compound; case; functional; remark; ¹⁷O NMR quadrupolar coupling parameter C_Q [MHz]
a-In-Zn-O (cation ratio In:Zn = 1:5); "O atom (bonded to 4 Zn; 3.13 Å from the defect) at an O vacancy with one H 2.3 Å away (charge -1; as H on metal; the missing O was bonded to 1 In and 4 Zn; the metals nearest to the vacant site are Zn at 1.5 Å, Zn at 1.7 Å, Zn at 2.0 Å, Zn at 2.4 Å and In at 2.4 Å)"; LAK on r²SCAN geometries; "such values missed their lab check; a learned potential made the glass; it may ionize in a larger cell; metals trap two of the electrons, and in HSE06 such forms are almost never as stable as charge +1"; 2.81